Calculated properties

Task: estimate the PBEsol + Landauer transport result for Mn-for-Al substitution at the Σ7 [1̄11] (321) symmetrical tilt GB of RuAl (CsCl prototype) (GB solute coverage = 3.0 atoms nm⁻²) (remark: the same calculation in r2SCAN missed its lab check on pure metals' clean boundaries; the solute hardly binds there; the solute's site lies off the boundary plane; what a magnetic solute adds depends strongly on the functional; may not be converged).
Answer: AR_↑ 2.92 fΩ m² and spin-down channel area-specific resistance 2.99 fΩ m²

Task: estimate the LDA + Landauer transport result for Co at the Σ9 (114)[11̄0] symmetric tilt grain boundary in fcc Rh (substitutional at Rh site, 0.82 solute atoms/nm²) (remark: the same calculation in r2SCAN missed its lab check on pure metals' clean boundaries; what a magnetic solute adds depends strongly on the functional; may not be converged).
Answer: AR_↑ 0.866 fΩ m² and spin-down channel area-specific resistance 0.847 fΩ m²

Q: What does LDA + Landauer transport give for Co at the Σ17 (410) symmetric tilt grain boundary about [001] in fcc Cu (substitutional at Cu site, 1.26 solute atoms/nm²) (remark: the same calculation in r2SCAN missed its lab check on pure metals' clean boundaries; the functionals differ widely on the added resistance; what a magnetic solute adds depends strongly on the functional; may not be converged)?
A: The AR_↑ is 0.270 fΩ m² and the spin-down channel area-specific resistance is 0.724 fΩ m².

Task: estimate the LDA + Landauer transport result for Mn solute at the bcc Mo Σ7 (321)[1̄11] STGB (substitutional at Mo site, 5.38 solute atoms/nm²) (remark: the same calculation in r2SCAN missed its lab check on pure metals' clean boundaries; the solute changed the boundary's structure; the functionals differ widely on the added resistance; what a magnetic solute adds depends strongly on the functional; the functionals differ on the solute's moment; may not be converged).
Answer: AR_↑ 1.72 fΩ m² and spin-down channel area-specific resistance 1.47 fΩ m²

Task: estimate the LDA + Landauer transport result for Mn substituting for Co at the Σ5 (310)[001] symmetric tilt grain boundary in fluorite CoSi2 (1.12 solute atoms per nm²) (remark: the same calculation in r2SCAN missed its lab check on pure metals' clean boundaries; a lower structure may exist; what a magnetic solute adds depends strongly on the functional; may not be converged).
Answer: AR_↑ 4.52 fΩ m² and spin-down channel area-specific resistance 4.89 fΩ m²

Task: estimate the r2SCAN + Landauer transport result for Mn-for-Si substitution at the (011) twin boundary of MnP-structure NiSi (GB solute coverage = 3.01 atoms nm⁻²) (remark: this method missed its lab check on pure metals' clean boundaries; the solute hardly binds there; the solute's site lies off the boundary plane; the solute changed the boundary's structure; what a magnetic solute adds depends strongly on the functional; may not be converged).
Answer: AR_↑ 4.85 fΩ m² and spin-down channel area-specific resistance 4.31 fΩ m²

Q: What does r2SCAN + Landauer transport give for Mn substituting for Si at the (101) twin boundary in C54 TiSi2 (1.24 solute atoms per nm², with a the shortest axis and c the longest) (remark: this method missed its lab check on pure metals' clean boundaries; what a magnetic solute adds depends strongly on the functional; may not be converged)?
A: The AR_↑ is 2.24 fΩ m² and the spin-down channel area-specific resistance is 2.64 fΩ m².

Task: estimate the PBEsol + Landauer transport result for manganese at a Σ5 (001) twist grain boundary in face-centered cubic iridium (substitutional at Ir site, 1.35 solute atoms/nm²) (remark: the same calculation in r2SCAN missed its lab check on pure metals' clean boundaries; what a magnetic solute adds depends strongly on the functional; may not be converged).
Answer: AR_↑ 1.28 fΩ m² and spin-down channel area-specific resistance 1.34 fΩ m²